Computed values

Task: estimate the r2SCAN result for the intermetallic WFe2Al (110) surface in P4/mmm, no. 123 (4.0 Å slab).
Answer: surface energy γ 2.2 J m-2

Q: What does HSE12 give for the intermetallic HgSnBi2 (11-20) surface in R-3m, no. 166 (8.8 Å slab) (remark: doubtful: it includes the strain energy of another functional's geometry)?
A: The surface energy γ is 0.3 J m-2.